First-principles data

[MACE-MPA-0 (machine-learned potential)] AgIr3 [Pm-3m]: E_form = 0.48 eV per atom
[DFT-PBE] Ga2NP [P-4m2], C_{N}, 1 out of 8: lattice parameter a = 3.532 Å, length of lattice vector c = 5.136 Å, mean distance between the dopant and its 4 nearest neighbours = 2.032 Å, volume change per atom = 0.157 %